Computed values

optB88-vdW//rev-vdW-DF2 gives the bond-breaking step Si2H6* → SiH3SiH2* + hydrogen adatom on molybdenum (110) with a preadsorbed (CH3)3CN density of 1.7 nm⁻² (slab cell with a surface area of 1.75 nm²) (remark: the same calculation in rev-vdW-DF2 missed its lab check on clean surfaces' barriers; an adsorbed state may be short-lived; only a state on top of the layer, and a chemisorbed one may have been missed; it may split as it lands; the saddle is mainly another motion than the bond's breaking) an activation barrier from the adsorbed reactant of 0.05 eV.
ωB97M-V//ωB97X-D3(BJ) predicts that the unimolecular gas-phase decomposition of GeF2(OH)2 to GeF2(OH) + OH (remark: not checked against measurements) has a bond dissociation energy at 0 K of 4.37 eV.
rev-vdW-DF2//r2SCAN+rVV10 gives the reaction SiH2* → SiH* + H* (decomposition of an adsorbed fragment; the group's H moves to a surface Si atom that is bonded to its site) bridging neighbouring atoms of two dimers in one row (Si and Si) on Si(001)-2×1 surface with a single subsurface C atom beneath the reactive site, otherwise clean (in-plane supercell area 2.36 nm²) (remark: r2SCAN+rVV10 missed its lab check on barriers; a state with two lone dangling bonds may have a lower, spin-polarized form) an activation barrier of 0.39 eV and a reverse barrier of 0.71 eV.
r2SCAN-D4//ωB97X-D3(BJ) predicts that the ReBr2 + Br channel of gas-phase ReBr3 dissociation (remark: not checked against measurements) has a bond dissociation energy at 0 K of 2.95 eV.
RPBE//r2SCAN+rVV10 gives the reaction N-H* + N-AlCl2* → (N)2AlCl* + HCl (later ligand exchange; following N-H* + AlCl3 → N-AlCl2* + HCl; the grafted Al is bonded to one N and two NH2 of the surface) on AlN(10-10) with full NH2 coverage of the surface Al sites and full H coverage of the surface N sites (one per site) (in-plane supercell area 0.93 nm²) (remark: not checked against measurements) a reaction energy (to the separated products, at the best site found) of 1.83 eV.
r²SCAN gives the hafnium vacancy (V_Hf) in monoclinic HfO2 (total magnetic moment 1 μB for q = -3 and 0 μB for q = -4) (remark: one charge is never the lowest (negative U); such values missed their lab check) an effective phonon energy (charge -3, along the -3/-4 configuration coordinate) of 26 meV, a relaxation energy (charge -4, from the geometry of charge -3) of 1.46 eV, a Huang Rhys factor (charge -4, from the geometry of charge -3) of 44, an effective phonon energy (charge -4, along the -3/-4 configuration coordinate) of 29 meV and an emission width at 0 K (electron capture at charge -3) of 0.59 eV.
ωB97M-V//r2SCAN+rVV10 gives the reaction O-H* + Ru(EtCp)2 → O-Ru(EtCp)* + EtCpH (Ru(EtCp)2 = bis(ethylcyclopentadienyl)ruthenium) at a full inhibitor layer of (diethylamino)trimethylsilane (bound by SiMe3(NEt2) + H* → SiC3H9* + C4H11N; 2.8 per nm²) on OH-terminated amorphous SiO2 (4.1 OH nm⁻²) (in-plane cell area 1.45 nm²) (remark: not checked against measurements; from a constrained structure, not a true saddle; one patch of a glass that a learned potential made; the slab has a lower form) a transition-state energy (relative to the separated reactants) of 5.08 eV and an activation barrier (from the adsorbed state) of 5.83 eV.
r²SCAN gives Sn on Ge's site next to interstitial F in zinc-blende SiGe in F-43m (an ordered alloy, charge -1) (remark: such values missed their lab check; one k-point can split like atoms by about 0.3 eV) an initial-state Ge 2p binding-energy shift from the perfect crystal (mean over 3 atoms 2.5 Å from the defect's centre) of -0.53 eV, an initial-state Ge 2p binding-energy shift from the perfect crystal (mean over 4 atoms 4.6 Å from the defect's centre) of -0.27 eV and an initial-state Ge 2p binding-energy shift from the perfect crystal (mean over 2 atoms 6.1 Å from the defect's centre) of -0.34 eV.
transition-state theory with Eckart tunneling on ωB97M-V//ωB97X-D3(BJ) predicts that the homogeneous gas reaction MoO2F2 + SiH4 → MoO(SiH3)(OH)F2 (addition route) (remark: not checked against measurements; may be far slower at low pressure) has a log10 of the rate constant in cm³ molecule⁻¹ s⁻¹ (100 °C, high-pressure limit) of -36.0, a log10 of the rate constant in cm³ molecule⁻¹ s⁻¹ (200 °C, high-pressure limit) of -31.3, a log10 of the rate constant in cm³ molecule⁻¹ s⁻¹ (300 °C, high-pressure limit) of -28.1 and a log10 of the rate constant in cm³ molecule⁻¹ s⁻¹ (400 °C, high-pressure limit) of -25.7.
r²SCAN gives In2O3:Nb (Ia-3, 6.25% of In sites, [Nb] = 1.9×10²¹ cm⁻³) (neutral dopant in a periodic supercell, site coordinated by 6 O, undoped r2SCAN lattice parameters, site symmetry 2, without SOC) (remark: not checked against measurements; another form is close in energy, and other methods may prefer it) a share of the conduction band edge on Nb of 1.0 % and a spin splitting of the conduction band edge (minority minus majority) of 0.015 eV.
r²SCAN gives a Zn atom (bonded to 4 O; 2.86 Å from the defect) at interstitial H (charge +1; as a hydroxyl; nearest metals Zn at 2.4 Å, Zn at 2.4 Å, Zn at 2.5 Å, Zn at 2.9 Å and Zn at 2.9 Å) in amorphous oxide of In and Zn in the atomic ratio 1:3 (remark: not checked against measurements; a learned potential made the glass; without the cell's charged background, about 0.2 eV higher per unit of positive charge; with the core hole its sign may differ) an initial-state Zn 1s binding-energy shift (relative to its element's mean in the defect-free film) of 0.50 eV and an initial-state Zn 1s binding-energy shift (relative to the same atom without the defect) of 0.11 eV.
r2SCAN with semicore states predicts that a Zn atom (bonded to 4 O at 1.91 to 2.13 Å) in low-density amorphous InGaZnO4 (4.75 g/cm³) (pristine, quenched model 2) (remark: such values missed their lab check; a learned potential made the glass) has a quadrupole coupling C_Q of ⁶⁷Zn of 23.5 MHz.
TASK gives an N vacancy near the interface of Si3N4 on the polar faces of GaN (5.5 Å into the amorphous Si3N4 from interface 1, the Ga face, (0001), of GaN against Si3N4, at a site bonded to 3 Si) (remark: one site in one model; a metastable level in HSE06; includes a wider rearrangement of the stack; the defect moves or rebonds away from this site; not converged with the cell's size; the same calculation in HSE06 missed its lab check) a transition level above valence band of GaN (0/-1) of 1.63 eV.
transition-state theory on PBE0-D3(BJ) gives the gas-phase reaction HfBr4 + H2O → HfBr3(OH) + HBr (remark: not checked against measurements; the barrier from the reactants' complex may be much higher) a log10 of the rate per molecule in s⁻¹ under 100 Pa of the co-reactant (200 °C) of 1.3, a log10 of the rate per molecule in s⁻¹ under 100 Pa of the co-reactant (300 °C) of 1.7 and a log10 of the rate per molecule in s⁻¹ under 100 Pa of the co-reactant (400 °C) of 2.0.
PBEsol predicts that RP-phase Sr3Ti2O7 ((001) film at +1% biaxial strain, space group Fmm2, the ideal Ruddlesden-Popper cell's axes a ≤ b) (remark: not checked against measurements; its symmetry isn't settled) has a lattice constant a of 3.925 Å, a lattice constant b of 3.925 Å, a lattice constant c of 20.090 Å, a volume per formula unit of 154.77 Å³ and a mean bond angle at the anions that join octahedra of 177.6 degrees.
ωB97M-V/SMD//B3LYP-D4 gives the aqueous oxidation of the Ge-Si bond of GeH(OH)2-SiH3 (a cluster model of SiGe) by H2O2 (3 further explicit waters, etchant at 1 mol/L, multistep oxidation) (remark: this method missed its lab check; the change with temperature is unreliable; ωB97M-V's barriers for Ge and SiGe are far above those from measured etch rates) a Gibbs energy barrier at 80 °C (largest rise from the reactants or any minimum reached first) of 98.8 kJ/mol and a log10 of the Eyring rate per bond in s⁻¹ (80 °C, 1 mol/L of etchant) of -1.8.